Simulation summary

formula & case & functional & remark & result \\
\hline
bare Cu(111) & H2O adsorbed on a full inhibitor layer of methanethiol (bound by MeSH → CH3S* + ½ H2; 6.1 per nm²), 1.48 nm² cell, gas at 10 Pa & transition-state theory on r2SCAN+rVV10 & this method missed its lab check on layers' densities and losses & log10 of the equilibrium fractional coverage by the intact molecule at 250 °C, ignoring reactions -7.3 \\
wurtzite AlN with B on 25% of the cation sites, with the dopants filling whole columns along c & stress-free, Al36B12N48 cell, single domain & r2SCAN+rVV10 & this method missed its lab check & d$_{33}$ 4.2 pm/V; d$_{31}$ -1.6 pm/V; d$_{15}$ -0.9 pm/V; piezoelectric strain coefficient d33,f of a laterally clamped film, along c 3.13 pm/V \\
H-covered Si$_{0.25}$Ge$_{0.75}$(001)-2×1, coherently strained to Si (−3.0% in-plane strain) & reaction H* + H* → H2(g) (recombinative desorption) at the two atoms of one dimer (Si-H and Si-H), 2.36 nm² cell & HSE06-D3(BJ)//r2SCAN+rVV10 & not checked against measurements; one random arrangement of the alloy & energy of reaction to the separated products 2.15 eV; energy of reaction to the adsorbed products (desorption not included) 2.07 eV; desorption energy of the gaseous product 0.08 eV \\
reaction Ru(dmpd)* → Ru* + dmpd* on Ru(10-11) & dmpd: 2,4-dimethylpentadienyl & harmonic transition-state theory on RPBE//rev-vdW-DF2 & no saddle, as the path falls straight to the products & log10 of the rate constant of the forward reaction in s⁻¹ at 200 °C 7.5; log10 of the rate constant of the forward reaction in s⁻¹ at 300 °C 8.4; log10 of the rate constant of the forward reaction in s⁻¹ at 400 °C 9.1; log10 of the reverse rate constant in s⁻¹ at 300 °C, per site at unit coverages 7.9 \\
complex of WHCl$_{4}$ with SiH$_{3}$SiH$_{2}$Cl formed when WCl$_{5}$ and Si$_{2}$H$_{6}$ exchange ligands in the gas phase & doublet & PBE0-D3(BJ)//ωB97X-D3(BJ) & not checked against measurements; strong spin-orbit coupling is left out & H(298 K) − ΣH(free reactants, 298 K) -24.8 kJ mol⁻¹ \\
a free-standing (101) film of 8 cation layers cut from polar orthorhombic (Pca21) Hf0.5Zr0.5O2 & polar axis c, Hf and Zr in alternate planes, at +3% biaxial strain, bare & PBEsol on r2SCAN+rVV10 geometries & not checked against measurements & energy of the equally strained parent crystal relative to the unstrained bulk monoclinic (P21/c) phase 119.9 meV per cation \\
m-HfO$_{2}$ & C interstitial, charge -1, spin 1/2, about C1 symmetry, nucleus: Hf with 7 O at 2.05 to 2.24 Å, 4.79 Å from the atom with the most spin & HSE06 & this charge is never the stable one; the isotropic part lacks core polarization & ¹⁷⁷Hf HFC principal value A$_{ii}$ (lowest in magnitude) 9.16 MHz; intermediate-magnitude principal value of the ¹⁷⁷Hf hyperfine tensor 9.41 MHz; hafnium-177 hyperfine interaction tensor eigenvalue farthest from zero 11.9 MHz \\
TaF$_{3}$* → TaF$_{2}$* + F* on the N-terminated ε-TaN(10$\bar{1}$1) surface & - & harmonic transition-state theory on RPBE//rev-vdW-DF2 & - & log10 of the rate constant of the forward reaction in s⁻¹ at 200 °C 9.2; log10 of the rate constant of the forward reaction in s⁻¹ at 300 °C 9.8; log10 of the rate constant of the forward reaction in s⁻¹ at 400 °C 10.3; log10 of the reverse rate constant in s⁻¹ at 300 °C, per site at unit coverages 3.9; log10 of the reactive sticking coefficient at 300 °C 0.0 \\